Simulation summary

crystal; symmetry; expt.; method; result
Li2Te; F-43m; Li2Te (fluorite, Fm-3m): density = 3.39 g/cm³ (X-ray); HSE06; "calculated direct gap E_g^dir 4.00 eV; mass per unit volume 3.77 g/cm³; energy relative to competing phases 150 meV atom⁻¹"
KH3ClF3; R3; -; HSE06; calculated direct gap E_g^dir 7.29 eV
KCuThTe3; Cmcm; -; HSE06; calculated direct gap E_g^dir 1.77 eV
RbGeF3; P21/m; -; HSE06; calculated direct gap E_g^dir 4.64 eV
K2YScO4; C2/m; -; r2SCANh; "calculated direct gap E_g^dir 5.22 eV; mass per unit volume 3.88 g/cm³"
IClF2; Pnma; -; HSE06; calculated direct gap E_g^dir 3.19 eV
Ba2ZrO3F2; I-4m2; -; HSE06; calculated direct gap E_g^dir 4.65 eV
RbKSe2; P-62m; -; HSE06; calculated direct gap E_g^dir 2.19 eV